{"compound": "(11-20) NbYN2S surface", "space_group": "P-6m2", "system": "3.6 Å film", "method": "PBEsol", "ionization potential [eV]": 6.11}
{"compound": "(10-10) MgCaS2 surface", "space_group": "R-3m", "system": "6.7 Å film", "method": "LDA", "ionization potential [eV]": 5.01}
{"compound": "(001) c-Na3PS4 surface", "system": "10.4 Å film", "method": "PBEsol", "ionization potential [eV]": 5.75}
{"compound": "InN", "space_group": "F-43m", "system": "(110) surface, 14.3 Å film", "method": "HSE06", "ionization potential [eV]": 5.80}